Calculated properties

formula & symmetry & system & method & remark & result \\
\hline
O$_8$Pb$_3$Sr$_5$ & Imm2 & - & rev-vdW-DF2 & - & atomic volume 18 Å3/atom \\
Ni$_2$Si & P4/nmm & (100) face, 11.9 Å thick film & MS1 & doubtful: it includes the strain energy of another functional's geometry & γ$_{surf}$ 2.1 J/m² \\